DFT results

Within r²SCAN+rVV10, C2H8Cl2CoN4S2 in Cc is found to have a magnetisation of 0.15 T. Rb$_3$AcU$_2$Te$_6$ in C2/m was studied in hybrid DFT (HSE06), where its theoretical least direct gap equals 1.32 eV. Within hybrid DFT (HSE06), Sr$_2$ZrTiO$_6$ in Fm-3m is found to have a theoretical least direct gap of 3.99 eV and a theoretical band gap with spin-orbit coupling of 3.97 eV. Sr$_2$RhAgN in P4/mmm was studied in DFT (r2SCAN), where its reflectance (450 nm) equals 50 %, its reflectance (550 nm) equals 52 %, its reflectance (633 nm) equals 55 % and its reflectance (650 nm) equals 55 %. Within hybrid DFT (HSE06), TlPb$_2$InCl$_8$ in P2/m is found to have a theoretical band gap of 3.20 eV. Within DFT (r2SCAN), Ca$_2$CoRu$_3$B$_4$ in P-4m2 is found to have an interband ε2 (0.5 eV) of 34, an interband ε2 (0.75 eV) of 15, an interband ε2 (1 eV) of 8.7, an interband ε2 (1.25 eV) of 8.6, an interband ε2 (1.5 eV) of 11 and an interband ε2 (2 eV) of 10. Within r²SCAN+rVV10, SbTeCl in P6$_3$mc is found to have a hole mass (in the ab plane) of 1.2 m_e and a hole mass (along c) of 0.40 m_e. C$_{10}$H$_{12}$N$_2$O$_2$ in P-1 was studied in r²SCAN+rVV10, where its electrons per atom (filled shells, C 2p) equals 2.8, its band centre from the valence band top (filled shells, C 2p) equals -5.29 eV, its electrons per atom (filled shells, H 1s) equals 0.7, its band centre from the valence band top (filled shells, H 1s) equals -5.92 eV, its electrons per atom (filled shells, O 2p) equals 4.4 and its band centre from the valence band top (filled shells, O 2p) equals -4.14 eV.